Calculated properties

| Compound | Symmetry | Theory | DOS within ~0.2 eV of E_F [states/eV per atom] |
|---|---|---|---|
| hafnium aluminum silicide (Hf2AlSi2) | Immm | OFR2 | 0.410 |